With binary-encounter-Bethe (BEB) theory on Hartree-Fock orbitals with an ωB97M-V threshold, we obtain for gaseous TiCl2(OH) (name: dichloro(hydroxo)titanium) (remark: not checked against measurements) a Maxwellian-averaged ionization rate coefficient at an electron temperature of 2 eV of 1.9e-16 m³/s, a Maxwellian-averaged ionization rate coefficient at an electron temperature of 3 eV of 1.8e-15 m³/s, a Maxwellian-averaged ionization rate coefficient at an electron temperature of 5 eV of 1.3e-14 m³/s and a Maxwellian-averaged ionization rate coefficient at an electron temperature of 10 eV of 7.4e-14 m³/s.
Calculations on gaseous RhCp(vtms) (name: (cyclopentadienyl)(vinyltrimethylsilane)rhodium) with binary-encounter-Bethe (BEB) theory on G0W0 levels//ωB97X-D3(BJ) (remark: not checked against measurements) yield a Maxwellian-averaged ionization rate coefficient at an electron temperature of 2 eV of 2.4e-15 m³/s, a Maxwellian-averaged ionization rate coefficient at an electron temperature of 3 eV of 1.4e-14 m³/s, a Maxwellian-averaged ionization rate coefficient at an electron temperature of 5 eV of 7e-14 m³/s and a Maxwellian-averaged ionization rate coefficient at an electron temperature of 10 eV of 3.1e-13 m³/s.
Calculations on gaseous Cu(NH2)2 (name: diamidocopper) with binary-encounter-Bethe (BEB) theory on G0W0 levels//ωB97X-D3(BJ) (remark: not checked against measurements) yield a Maxwellian-averaged ionization rate coefficient at an electron temperature of 2 eV of 3.8e-16 m³/s, a Maxwellian-averaged ionization rate coefficient at an electron temperature of 3 eV of 2.6e-15 m³/s, a Maxwellian-averaged ionization rate coefficient at an electron temperature of 5 eV of 1.4e-14 m³/s and a Maxwellian-averaged ionization rate coefficient at an electron temperature of 10 eV of 6.7e-14 m³/s.
With binary-encounter-Bethe (BEB) theory on G0W0 levels//ωB97X-D3(BJ), we obtain for gaseous SeCl(NHMe) (name: chloro(methylamido)selenium) (remark: not checked against measurements) a Maxwellian-averaged ionization rate coefficient at an electron temperature of 2 eV of 4.9e-16 m³/s, a Maxwellian-averaged ionization rate coefficient at an electron temperature of 3 eV of 3.6e-15 m³/s, a Maxwellian-averaged ionization rate coefficient at an electron temperature of 5 eV of 2.1e-14 m³/s and a Maxwellian-averaged ionization rate coefficient at an electron temperature of 10 eV of 1e-13 m³/s.
Calculations on gaseous MoF5Cl (name: chloropentafluoromolybdenum) with binary-encounter-Bethe (BEB) theory on G0W0 levels//ωB97X-D3(BJ) (remark: not checked against measurements) yield a Maxwellian-averaged ionization rate coefficient at an electron temperature of 2 eV of 5.5e-17 m³/s, a Maxwellian-averaged ionization rate coefficient at an electron temperature of 3 eV of 7.9e-16 m³/s, a Maxwellian-averaged ionization rate coefficient at an electron temperature of 5 eV of 8.1e-15 m³/s and a Maxwellian-averaged ionization rate coefficient at an electron temperature of 10 eV of 5.9e-14 m³/s.
With binary-encounter-Bethe (BEB) theory on G0W0 levels//ωB97X-D3(BJ), we obtain for gaseous Mo(PhEt)(CO)3 (name: tricarbonyl(ethylbenzene)molybdenum) (remark: not checked against measurements) a Maxwellian-averaged ionization rate coefficient at an electron temperature of 2 eV of 2.1e-15 m³/s, a Maxwellian-averaged ionization rate coefficient at an electron temperature of 3 eV of 1.1e-14 m³/s, a Maxwellian-averaged ionization rate coefficient at an electron temperature of 5 eV of 5.6e-14 m³/s and a Maxwellian-averaged ionization rate coefficient at an electron temperature of 10 eV of 2.6e-13 m³/s.
Calculations on gaseous Sn(SiH3)4 (name: tetrakis(silyl)tin) with binary-encounter-Bethe (BEB) theory on G0W0 levels//ωB97X-D3(BJ) (remark: not checked against measurements) yield a Maxwellian-averaged ionization rate coefficient at an electron temperature of 2 eV of 9.3e-16 m³/s, a Maxwellian-averaged ionization rate coefficient at an electron temperature of 3 eV of 7.1e-15 m³/s, a Maxwellian-averaged ionization rate coefficient at an electron temperature of 5 eV of 4.3e-14 m³/s and a Maxwellian-averaged ionization rate coefficient at an electron temperature of 10 eV of 2e-13 m³/s.
With binary-encounter-Bethe (BEB) theory on G0W0 levels//ωB97X-D3(BJ), we obtain for gaseous GaMe3(OH2) (name: aquatrimethylgallium) (remark: not checked against measurements) a Maxwellian-averaged ionization rate coefficient at an electron temperature of 2 eV of 4.3e-16 m³/s, a Maxwellian-averaged ionization rate coefficient at an electron temperature of 3 eV of 3.4e-15 m³/s, a Maxwellian-averaged ionization rate coefficient at an electron temperature of 5 eV of 2.2e-14 m³/s and a Maxwellian-averaged ionization rate coefficient at an electron temperature of 10 eV of 1.1e-13 m³/s.
With binary-encounter-Bethe (BEB) theory on Hartree-Fock orbitals with an ωB97M-V threshold, we obtain for gaseous TiFCl2 (name: dichlorofluorotitanium) (remark: not checked against measurements) a Maxwellian-averaged ionization rate coefficient at an electron temperature of 2 eV of 1.3e-16 m³/s, a Maxwellian-averaged ionization rate coefficient at an electron temperature of 3 eV of 1.4e-15 m³/s, a Maxwellian-averaged ionization rate coefficient at an electron temperature of 5 eV of 1.1e-14 m³/s and a Maxwellian-averaged ionization rate coefficient at an electron temperature of 10 eV of 6.2e-14 m³/s.
Calculations on gaseous ZnMe(NSi2H6) (name: (disilylamido)(methyl)zinc) with binary-encounter-Bethe (BEB) theory on G0W0 levels//ωB97X-D3(BJ) (remark: not checked against measurements) yield a Maxwellian-averaged ionization rate coefficient at an electron temperature of 2 eV of 3.8e-16 m³/s, a Maxwellian-averaged ionization rate coefficient at an electron temperature of 3 eV of 3.3e-15 m³/s, a Maxwellian-averaged ionization rate coefficient at an electron temperature of 5 eV of 2.2e-14 m³/s and a Maxwellian-averaged ionization rate coefficient at an electron temperature of 10 eV of 1.2e-13 m³/s.
With binary-encounter-Bethe (BEB) theory on Hartree-Fock orbitals with an ωB97M-V threshold, we obtain for gaseous BiO (name: bismuth monoxide) (remark: not checked against measurements) a Maxwellian-averaged ionization rate coefficient at an electron temperature of 2 eV of 3.6e-16 m³/s and a Maxwellian-averaged ionization rate coefficient at an electron temperature of 3 eV of 2.3e-15 m³/s.
With binary-encounter-Bethe (BEB) theory on G0W0 levels//ωB97X-D3(BJ), we obtain for gaseous AgI (name: silver monoiodide) (remark: not checked against measurements) a Maxwellian-averaged ionization rate coefficient at an electron temperature of 2 eV of 9.2e-16 m³/s, a Maxwellian-averaged ionization rate coefficient at an electron temperature of 3 eV of 5.6e-15 m³/s, a Maxwellian-averaged ionization rate coefficient at an electron temperature of 5 eV of 2.7e-14 m³/s and a Maxwellian-averaged ionization rate coefficient at an electron temperature of 10 eV of 1.1e-13 m³/s.
Calculations on gaseous SiCl3(OPh) (name: trichloro(phenoxy)silane) with binary-encounter-Bethe (BEB) theory on G0W0 levels//ωB97X-D3(BJ) (remark: not checked against measurements) yield a Maxwellian-averaged ionization rate coefficient at an electron temperature of 2 eV of 5.9e-16 m³/s, a Maxwellian-averaged ionization rate coefficient at an electron temperature of 3 eV of 5e-15 m³/s, a Maxwellian-averaged ionization rate coefficient at an electron temperature of 5 eV of 3.4e-14 m³/s and a Maxwellian-averaged ionization rate coefficient at an electron temperature of 10 eV of 1.8e-13 m³/s.
With binary-encounter-Bethe (BEB) theory on G0W0 levels//ωB97X-D3(BJ), we obtain for gaseous AsCl2(SH) (name: dichloro(sulfanyl)arsine) (remark: not checked against measurements) a Maxwellian-averaged ionization rate coefficient at an electron temperature of 2 eV of 3.9e-16 m³/s, a Maxwellian-averaged ionization rate coefficient at an electron temperature of 3 eV of 3.4e-15 m³/s, a Maxwellian-averaged ionization rate coefficient at an electron temperature of 5 eV of 2.2e-14 m³/s and a Maxwellian-averaged ionization rate coefficient at an electron temperature of 10 eV of 1.1e-13 m³/s.
Calculations on gaseous InCl(OMe) (name: chloro(methoxo)indium) with binary-encounter-Bethe (BEB) theory on G0W0 levels//ωB97X-D3(BJ) (remark: not checked against measurements) yield a Maxwellian-averaged ionization rate coefficient at an electron temperature of 2 eV of 3.7e-16 m³/s, a Maxwellian-averaged ionization rate coefficient at an electron temperature of 3 eV of 2.9e-15 m³/s, a Maxwellian-averaged ionization rate coefficient at an electron temperature of 5 eV of 1.8e-14 m³/s and a Maxwellian-averaged ionization rate coefficient at an electron temperature of 10 eV of 9e-14 m³/s.
With binary-encounter-Bethe (BEB) theory on G0W0 levels//ωB97X-D3(BJ), we obtain for gaseous ZnMe(NEt2) (name: (diethylamido)(methyl)zinc) (remark: not checked against measurements) a Maxwellian-averaged ionization rate coefficient at an electron temperature of 2 eV of 7.1e-16 m³/s, a Maxwellian-averaged ionization rate coefficient at an electron temperature of 3 eV of 4.7e-15 m³/s, a Maxwellian-averaged ionization rate coefficient at an electron temperature of 5 eV of 2.8e-14 m³/s and a Maxwellian-averaged ionization rate coefficient at an electron temperature of 10 eV of 1.4e-13 m³/s.
Calculations on gaseous LaCl2(SH) (name: dichloro(sulfanyl)lanthanum) with binary-encounter-Bethe (BEB) theory on G0W0 levels//ωB97X-D3(BJ) (remark: not checked against measurements) yield a Maxwellian-averaged ionization rate coefficient at an electron temperature of 2 eV of 5.8e-16 m³/s, a Maxwellian-averaged ionization rate coefficient at an electron temperature of 3 eV of 4.7e-15 m³/s, a Maxwellian-averaged ionization rate coefficient at an electron temperature of 5 eV of 2.9e-14 m³/s and a Maxwellian-averaged ionization rate coefficient at an electron temperature of 10 eV of 1.4e-13 m³/s.
Calculations on gaseous InCl(OH)2 (name: chlorodihydroxoindium) with binary-encounter-Bethe (BEB) theory on G0W0 levels//ωB97X-D3(BJ) (remark: not checked against measurements) yield a Maxwellian-averaged ionization rate coefficient at an electron temperature of 2 eV of 1.6e-16 m³/s, a Maxwellian-averaged ionization rate coefficient at an electron temperature of 3 eV of 1.7e-15 m³/s, a Maxwellian-averaged ionization rate coefficient at an electron temperature of 5 eV of 1.2e-14 m³/s and a Maxwellian-averaged ionization rate coefficient at an electron temperature of 10 eV of 7e-14 m³/s.
Calculations on gaseous SiEt3Cl (name: chlorotriethylsilane) with binary-encounter-Bethe (BEB) theory on G0W0 levels//ωB97X-D3(BJ) (remark: not checked against measurements) yield a Maxwellian-averaged ionization rate coefficient at an electron temperature of 2 eV of 4.5e-16 m³/s, a Maxwellian-averaged ionization rate coefficient at an electron temperature of 3 eV of 4.3e-15 m³/s, a Maxwellian-averaged ionization rate coefficient at an electron temperature of 5 eV of 3.1e-14 m³/s and a Maxwellian-averaged ionization rate coefficient at an electron temperature of 10 eV of 1.7e-13 m³/s.
Calculations on gaseous Ta(NMe2)5 (name: pentakis(dimethylamido)tantalum (PDMAT)) with binary-encounter-Bethe (BEB) theory on G0W0 levels//ωB97X-D3(BJ) (remark: not checked against measurements) yield a Maxwellian-averaged ionization rate coefficient at an electron temperature of 2 eV of 2.5e-15 m³/s, a Maxwellian-averaged ionization rate coefficient at an electron temperature of 3 eV of 1.5e-14 m³/s, a Maxwellian-averaged ionization rate coefficient at an electron temperature of 5 eV of 8.1e-14 m³/s and a Maxwellian-averaged ionization rate coefficient at an electron temperature of 10 eV of 3.8e-13 m³/s.
With binary-encounter-Bethe (BEB) theory on G0W0 levels//ωB97X-D3(BJ), we obtain for gaseous TiMeF3 (name: trifluoro(methyl)titanium) (remark: not checked against measurements) a Maxwellian-averaged ionization rate coefficient at an electron temperature of 2 eV of 6.5e-17 m³/s, a Maxwellian-averaged ionization rate coefficient at an electron temperature of 3 eV of 7.9e-16 m³/s, a Maxwellian-averaged ionization rate coefficient at an electron temperature of 5 eV of 7.2e-15 m³/s and a Maxwellian-averaged ionization rate coefficient at an electron temperature of 10 eV of 4.9e-14 m³/s.
With binary-encounter-Bethe (BEB) theory on G0W0 levels//ωB97X-D3(BJ), we obtain for gaseous Sr(C5Me5)2 (name: bis(pentamethylcyclopentadienyl)strontium) (remark: not checked against measurements) a Maxwellian-averaged ionization rate coefficient at an electron temperature of 2 eV of 3.9e-15 m³/s, a Maxwellian-averaged ionization rate coefficient at an electron temperature of 3 eV of 2.1e-14 m³/s, a Maxwellian-averaged ionization rate coefficient at an electron temperature of 5 eV of 1.1e-13 m³/s and a Maxwellian-averaged ionization rate coefficient at an electron temperature of 10 eV of 4.7e-13 m³/s.
Calculations on gaseous InEt(hmds) (name: (bis(trimethylsilyl)amido)(ethyl)indium) with binary-encounter-Bethe (BEB) theory on G0W0 levels//ωB97X-D3(BJ) (remark: not checked against measurements) yield a Maxwellian-averaged ionization rate coefficient at an electron temperature of 2 eV of 1.5e-15 m³/s, a Maxwellian-averaged ionization rate coefficient at an electron temperature of 3 eV of 1e-14 m³/s, a Maxwellian-averaged ionization rate coefficient at an electron temperature of 5 eV of 6e-14 m³/s and a Maxwellian-averaged ionization rate coefficient at an electron temperature of 10 eV of 2.9e-13 m³/s.
Calculations on gaseous HfHF (name: fluorohydridohafnium) with binary-encounter-Bethe (BEB) theory on G0W0 levels//ωB97X-D3(BJ) (remark: not checked against measurements; spin-contaminated) yield a Maxwellian-averaged ionization rate coefficient at an electron temperature of 2 eV of 1e-15 m³/s, a Maxwellian-averaged ionization rate coefficient at an electron temperature of 3 eV of 4.8e-15 m³/s, a Maxwellian-averaged ionization rate coefficient at an electron temperature of 5 eV of 2e-14 m³/s and a Maxwellian-averaged ionization rate coefficient at an electron temperature of 10 eV of 7.1e-14 m³/s.